Simulation summary

| Compound | System | Functional | Remark | Result |
|---|---|---|---|---|
| A-type lanthana | nearest-neighbor V_O–H_i pair, most stable configuration of each charge state | r2SCAN meta-GGA | the supercell may bias an open shell's anisotropy; not checked against measurements | slope of the formation energy with tensile biaxial strain in the (001) plane (charge -3, Fermi level at the valence band top) -226 meV/%; slope of the formation energy with tensile strain under uniaxial stress along [100] (charge -3, Fermi level at the valence band top) -43 meV/% |
| amorphous Al2O3 with 7.2 OH per 100 Å² of surface | Mo(CO)6 adsorbed on a full inhibitor layer of butyl(dimethylamino)dimethylsilane (bound by SiMe2(nBu)(NMe2) + H* → SiC6H15* + C2H7N; 2.7 per nm²), surface cell area 1.11 nm² | HSE06-D3(BJ)//r2SCAN+rVV10 | not checked against measurements; one patch of a glass that a learned potential made; the slab has a lower form | molecular adsorption energy (negative if bound) -0.50 eV |
| underdense amorphous InGaZnO4 of density 5.24 g/cm³ | H atom (neighbours Zn at 1.61 Å (which has 3 O), Zn at 1.72 Å (3 O); nearest O at 2.63 and 2.67 Å) at interstitial H (charge -1; as H on metal; nearest metals Zn at 1.6 Å, Zn at 1.7 Å, Ga at 3.0 Å, In at 3.1 Å and Zn at 3.1 Å) | LAK on r2SCAN geometries | such values missed their lab check, which had only other elements; a learned potential made the glass; usually not the lowest form at this charge; includes a lasting rearrangement of the glass | quadrupole coupling C_Q of ²H 0.062 MHz; field-gradient asymmetry η 0.54 |
| amorphous In-Ga-Zn-O (In:Ga:Zn = 1:1:2) | In atom (bonded to 6 O at 2.10 to 2.31 Å), defect-free, melt-quenched sample 6 | r2SCAN with semicore states | such values missed their lab check, which had only other elements; a learned potential made the glass | quadrupole coupling C_Q of ¹¹⁵In 344 MHz |
| hydroxylated monoclinic HfO2(-111), with 2.3 terminal OH and 2.3 bridging OH per nm², after replacing 0.8 OH per nm² by Cl | 1.31 nm² supercell | r2SCAN+rVV10 | - | mean Bader charge before the modification (surface Hf bonded to 1 Cl of the added atoms) 2.72 e; mean Bader charge after the modification (surface Hf bonded to 1 Cl of the added atoms) 2.68 e; mean length of the intact back bonds to O before the modification (surface Hf bonded to 1 Cl of the added atoms) 2.174 Å; mean length of the intact back bonds to O after the modification (surface Hf bonded to 1 Cl of the added atoms) 2.147 Å |
| aluminum arsenide (AlAs) | nearest-neighbor C_As–V_As pair, most stable configuration of each charge state | r2SCAN meta-GGA | not checked against measurements | transition level above valence band (+2/0) 0.35 eV; pressure coefficient of the transition level's height above the valence band (+2/0) -86 meV/GPa; pressure coefficient of the transition level's depth below the conduction band (+2/0) 66 meV/GPa |
| gas-phase dissociative ionization e⁻ + n-C3F7OCH3 → CH3OCFCF2CF3⁺ + F + 2 e⁻ | parent molecule: heptafluoropropyl methyl ether | PBE0-D3(BJ)//ωB97X-D3(BJ) | - | thermochemical threshold energy at 0 K 12.46 eV |
| amorphous In-Ga-Zn oxide (In:Ga:Zn = 10:1:1) | O atom (bonded to 4 In at 2.17 to 2.59 Å), defect-free, quenched sample 2 | r2SCAN with semicore states | such values missed their lab check; a learned potential made the glass | quadrupole coupling C_Q of ¹⁷O 2.76 MHz |